Simulation summary

Q: What does HSE06 give for interstitial H near the interface of SiO2 on relaxed Si0.25Ge0.75(001) (within amorphous SiO2, 1.5 Å off interface 2, attached to 1 O in charge state q = +1, to 1 Si in charge state q = -1) (remark: one site in one model; the H stays a proton, with its electrons on the stack's own atoms; its depth differs with its charge; this method missed its lab check)?
A: The thermodynamic charge transition level ε(0/-1) referenced to the Si0.25Ge0.75 valence band maximum is 0.61 eV, the energy from the 0/-1 defect transition level up to the Si0.25Ge0.75 CBM is 0.22 eV, the (0/-1) charge transition level above the a-SiO2 VBM is 4.99 eV and the (0/-1) charge transition level below the CBM of amorphous SiO2 is 2.48 eV.